With HSE06-D3(BJ)//r2SCAN+rVV10, we obtain for the reaction HfCl4 → HfCl4* (between the inhibitors) at a full inhibitor layer of pinacolborane (bound by HBpin + H* → BC6H12O2* + H2; 3.3 per nm²), less one molecule per cell, on amorphous HfO2 with 6.7 OH per nm² (1.19 nm² cell) (remark: not checked against measurements; one patch of a glass that a learned potential made) an E(adsorbed products) − E(separated reactants) of -2.11 eV.